Calculated properties

* Hf2CS MAX phase: DFT (r2SCAN) ΔE_f -1.49 eV atom⁻¹
* BiMoO4 in P2_1/c: r²SCAN+rVV10 ΔE_f -1.84 eV atom⁻¹
* PtGeS in Pca2_1: r²SCAN+rVV10 ΔE_f -0.69 eV atom⁻¹
* Sc2MgSi2 in P4/mbm: DFT (r2SCAN) ΔE_f -0.71 eV atom⁻¹